{"formula": "amorphous-phase InGaZnO₄", "case": "O atom (bonded to 1 In, 1 Ga and 2 Zn; 3.50 Å from the defect) at an O vacancy holding two H (charge +2; as one H on metal and a hydroxyl; the missing O was bonded to 2 In, 1 Ga and 1 Zn; nearest metals Ga at 2.0 Å, In at 2.2 Å, Zn at 2.5 Å, In at 2.5 Å and Zn at 3.2 Å)", "xc": "LAK on r²SCAN geometries", "remark": "such values missed their lab check; a learned potential made the glass", "quadrupole coupling C_Q of ¹⁷O [MHz]": 1.36}